DFT results

Calculations on polar orthorhombic (Pca21) HfO2 with Gd on 6.25% of the cation sites and compensating vacancies on 1.56% of the O sites (clamped to the polar phase's (111) plane at +2% biaxial strain, in its own lowest orientation, one quasi-random Hf30Gd2O63 cell) with r2SCAN+rVV10 (remark: not checked against measurements) yield an energy relative to the polar Pca21 film of 0.0 meV per formula unit.
With r²SCAN, we obtain for La-doped monoclinic HfO$_2$ (P21/c) with La on 6.25% of cation sites and charge-compensating vacancies on 1.56% of O sites (in-plane lattice fixed to the polar phase's (111) plane at +2% biaxial strain, most stable orientation of this phase, one Hf$_{30}$La$_2$O$_{63}$ special quasirandom structure) (remark: not checked against measurements) an energy relative to the polar Pca21 film of -6.9 meV per formula unit.